Computed values

According to LDA, ScInO3 (R32) has an effective mass of electrons of 0.35 m_e.
According to PBE, W2MoO9 (Cmmm) (remark: doubtful: the gap is so narrow that the bands may be inverted) has an effective mass of electrons of 0.23 m_e.
At the PBE level, SnGeO4 (Pmn21) (+1% biaxial strain parallel to (010)) shows an effective mass of electrons of 0.16 m_e.
At the r2SCAN level, Na2La2Ti3O10 (I4/mmm) (pressure: 2 GPa) shows an effective mass of electrons of 0.62 m_e.
According to RPBE, scandium aluminate (C2/m) has an effective mass of electrons of 1.43 m_e.
According to PBE+D3(BJ), In3GaSe2S2 (P3m1) (+1.5% biaxial strain in the (0001) plane) has an effective mass of electrons of 0.08 m_e.
According to PBE, a sheet of Sn2GeSe6 (+3% biaxial strain in its plane) has an effective mass of electrons of 0.31 m_e.
According to PBEsol, Li2SrMgAsPO8 (P3) has an effective mass of electrons of 0.59 m_e.
At the PBE level, Mg2SnSiN4 (C2) (pressure: 16 GPa) shows an effective mass of electrons of 0.29 m_e.
According to LDA, FeOCl-type titanium nitride bromide ((001)-plane biaxial strain: +1.5%, cell clamped out of plane) (remark: doubtful: the result may have an error that comes from the set-up or the analysis) has an effective mass of electrons of 0.21 m_e.
According to PBEsol, NaLi3H4 (Pmmm) has an effective mass of electrons of 0.36 m_e.
At the PBEsol level, Ge2SiN4 (R3m) (+4.5% biaxial strain in the (11-20) plane, other dimensions held) shows an effective mass of electrons of 0.51 m_e.
At the PBEsol level, GeSiAs2O (Cc) (-3.6% biaxial strain parallel to (100)) shows an effective mass of electrons of 0.29 m_e.
At the r2SCAN level, rock-salt CsF (Fm-3m) (at 3 GPa) shows an effective mass of electrons of 0.56 m_e.
According to r2SCAN, Al7PAs6 (R3) has an effective mass of electrons of 0.32 m_e.
At the LDA level, Al3B4N7 (Cm) (pressure: 8 GPa) shows an effective mass of electrons of 0.56 m_e.
According to PBEsol, Ba6SnSiO10 (I-42m) has an effective mass of electrons of 0.54 m_e.
According to PBEsol, Ba3HfTiO7 (I4mm) has an effective mass of electrons of 0.67 m_e.
According to PBE+D3(BJ), InGa3TeSe3 (P3m1) (sheared by +3.6% between the [1-100] and [11-20] axes) (remark: doubtful: the gap is so narrow that the bands may be inverted) has an effective mass of electrons of 0.07 m_e.
According to PBE+D3(BJ), LiH4BiO4 (P2/m) has an effective mass of electrons of 0.71 m_e.
According to LDA, BaSrZr2O6 (Pmm2) (under uniaxial strain of +3% in the [001] direction, other dimensions fixed) has an effective mass of electrons of 0.58 m_e.
According to r2SCAN, Y2TaNO8 (Cm) has an effective mass of electrons of 1.73 m_e.
According to PBEsol, 4H-silicon (+3% biaxial strain parallel to (11-20)) (remark: doubtful: the gap is so narrow that the bands may be inverted) has an effective mass of electrons of 0.35 m_e. As measured, unstrained Si (phase not stated) has an electron mass of 0.19 m_e (light electrons (smaller of two masses)).
According to r2SCAN, In3AlB2N6 (Cm) has an effective mass of electrons of 0.23 m_e.